Simulation summary

We ran r2SCAN on HSE06 geometries on vanadium (V, which isn't a vacancy) on Si's site in zinc-blende SiGe (F-43m) (an ordered alloy, charge -1, spin 1, about Td symmetry, nucleus: Si with 4 Ge at 2.39 to 2.40 Å, 7.87 Å from the atom with the most spin, mean of 12 alike) (remark: the isotropic part lacks core polarization) and found that its isotropic ²⁹Si hyperfine coupling a is 0.98 MHz and its axial ²⁹Si hyperfine coupling b (A∥ = a + 2b) is 0.19 MHz. When Kᵢ in HfZrO₄ (HZO) (Cmmm) is calculated with r²SCAN (remark: this charge state isn't settled), the distance from the K atom to its nearest neighbour, O (charge 0) is 2.29 Å, the distance from the K atom to its nearest neighbour, O (charge -2) is 2.30 Å and the distance from the K atom to its nearest neighbour, O (charge -3) is 2.30 Å.